First-principles data

## (100) D022 vanadium trialuminide surface, 7.5 Å thick layer
PET-OMat-S (machine-learned potential) results
surface energy: 1.83 J/m2

## (112̄0) Zn₃BeS₂Se₂ surface (space group R3m, #160), 3.8 Å thick layer
HSE06 results
mean distance to the nearest neighbour: 2.212 Å
distance between the film's outermost nuclei: 2.583 Å
shortest distance between two atoms: 2.013 Å